DFT results

r2SCAN meta-GGA gives CsCaP3O9 (Pnma) (at 300 K) a median phonon MFP for thermal transport of 10 nm and a median relaxation time τ of the heat carriers of 5.0 ps.
r2SCAN meta-GGA predicts that Sr5O(PO4)3 (P63/m, no. 176) (for T = 300 K) has a median phonon MFP for thermal transport of 18 nm and a median relaxation time τ of the heat carriers of 5.5 ps.